Calculations on methoxo(methyl)bis(methylcyclopentadienyl)hafnium adsorbed on a-Si3N4 with an areal density of 4.3 per nm² for NH2 and 4.3 per nm² for NH (in-plane cell area 1.16 nm²) with r²SCAN+rVV10 (remark: not checked against measurements; one patch of a glass that a learned potential made; the slab has a lower form) yield an adsorption energy for molecular (undissociated) adsorption, negative if favourable of -1.04 eV.
With r²SCAN+rVV10, we obtain for diethylzinc adsorbed on a full inhibitor layer of (dimethylamino)trimethylsilane (bound by SiMe3(NMe2) + H* → SiC3H9* + C2H7N; 2.8 per nm²), less one molecule per cell, on a-SiO2 with a surface OH coverage of 4.1 per nm² (in-plane cell area 1.45 nm²) (remark: not checked against measurements; one patch of a glass that a learned potential made; the slab has a lower form) an adsorption energy for molecular (undissociated) adsorption, negative if favourable of -0.78 eV.
With optB88-vdW//r²SCAN+rVV10, we obtain for (tert-butylimido)tris(dimethylamido)tantalum adsorbed on a full inhibitor layer of (dimethylamino)trimethylsilane (bound by SiMe3(NMe2) → SiC5H14N* + ½ H2; 2.0 per nm²) on clean (110) facet of W (in-plane cell area 1.48 nm²) (remark: not checked against measurements) an adsorption energy for molecular (undissociated) adsorption, negative if favourable of -0.97 eV.
Calculations on tetrakis(tert-butoxo)hafnium adsorbed on a full inhibitor layer of acetylacetone (enol) (bound by Hacac → C5H7O2* + ½ H2; 2.5 per nm²), less one molecule per cell, on clean (0001) facet of Ru (in-plane cell area 1.57 nm²) with rev-vdW-DF2//r²SCAN+rVV10 (remark: not checked against measurements) yield an adsorption energy for molecular (undissociated) adsorption, negative if favourable of -1.05 eV.